Calculated properties

At the LDA level, cubic barium titanate shows a computed energy band gap of 1.72 eV. Experiment gives it a band gap of 3.41 eV (thermal gap from high-temperature equilibrium conductivity (above 600 C), conductivity minimum vs PO2). According to PET-OMat-S (machine-learned potential), NiTiF6 (space group Fm-3m) (on the lattice of NiZrF6) (remark: without LO-TO splitting) has a highest phonon wavenumber at q = 0 (without LO–TO splitting) of 571 cm⁻¹.